Calculated properties

PtPdSi2 (space group P4mm, #99), As_Si (next to 4 Pd and 2 Pt), 1 in 16; DFT (PBE); density of states within about 0.4 eV of the Fermi level: 0.265 states/eV per atom